DFT results

| formula | space group | case | method | theoretical band gap [eV] | experimental value |
|---|---|---|---|---|---|
| Al8NiPt3Ru4 | I4/mmm, no. 139 | - | DFT (PBEsol) | 0.0 | - |
| Si4AsN3O2 | P1 | P1 order with 42% unlike pairs | hybrid DFT (HSE06) | 4.4 | - |
| Cl6In2KTi | R3, no. 146 | - | hybrid DFT (HSE06) | 0.0 | - |
| Ba3ZnO4 | R-3c | - | DD-PBE0 | 4.0 | - |
| CS2 | P42/mnm, no. 136 | P = 6 GPa | evGW0@r²SCAN | 3.7 | - |
| LaMnO6Sb | P312, no. 149 | - | HISS | 4.9 | - |
| Cl2P | P-1, no. 2 | - | PBE0 | 4.1 | - |
| C2Hf4InSb | P-6m2, no. 187 | P = 2.5 GPa | WC | 0.0 | - |
| Ga2Al2NP3 | P3m1 | +1.5% uniaxial strain along [0001] | hybrid DFT (HSE06) | 0.8 | - |
| Al3Ga3InSb7 | R3m, no. 160 | - | HSE03+SOC | 0.3 | - |
| Sc4ZrS | C2/c | - | DFT (LDA) | 0.0 | - |
| Co4FeS8V | R3m, no. 160 | - | hybrid DFT (HSE06) | 0.0 | - |
| Al3As3Ga3PSb2 | Cm, no. 8 | - | DFT (r2SCAN) | 1.2 | - |
| OPtS2Sr | Cmcm, no. 63 | - | HISS+SOC | 1.9 | - |
| BaSrTi2Sn4O12 | I4mm | +2% biaxial strain in the (001) plane, other dimensions held | evGW0@r²SCAN | 3.3 | - |
| Hf2S | P63/mmc, no. 194 | [0001], [11-20] shear strain component = +1.5% | SOGGA | 0.0 | - |
| CrB-type SiY | Cmcm, no. 63 | - | DFT (r2SCAN) | 0.0 | band gap 0 eV (metallic, no gap) |
| C4HfSi2Zr | P3m1, no. 156 | (0001) plane strained biaxially by +3% | DFT (PBEsol) | 1.0 | - |
| AgAuRh8 | P2/m, no. 10 | - | HSE03 | 0.0 | - |
| SSeZr2 | P-3m1, no. 164 | - | SOGGA | 0.0 | - |
| Zr2InN | P63/mmc | -1% uniaxial strain along [0001] | DFT (PBEsol) | 0.0 | - |
| SnTe2 | R-3m, no. 166 | - | hybrid DFT (HSE06) | 0.0 | - |
| Pt2Se3TaTe3 | Cm, no. 8 | P = 4 GPa | GAM | 0.0 | - |
| Nb4ReMo | Cmmm | - | DFT (r2SCAN) | 0.0 | - |
| AlNiTi | P63/mmc, no. 194 | - | DFT (PBEsol) | 0.0 | - |
| CuMg2 | Fm-3m, no. 225 | in the Mg2Ni lattice | rSCAN | 0.0 | unstrained CuMg2 (Fddd): band gap 0 eV (metallic, no gap) |
| B2O5Sr2 | Immm, no. 71 | - | r²SCANh | 4.5 | - |
| SbTe2 | C2/m, no. 12 | - | hybrid DFT (HSE06) | 0.0 | - |
| Al2Co3W | P4/mmm, no. 123 | - | PBEsol+DMFT | 0.0 | - |
| C10H8N2 | P21/c, no. 14 | - | HSE06+D3 | 4.2 | - |
| Ag10HfTi | I4/mmm, no. 139 | +1% strain applied along the [001] axis | optB88-vdW | 0.0 | - |
| STe5Ti3 | P3m1, no. 156 | (0001) plane strained biaxially by +3%, remaining dimensions unchanged | HSE06+D3(BJ) | 0.0 | - |